C36H44 (P-1) by r²SCAN+rVV10 => ΔE(VB1–VB2) 0.13 eV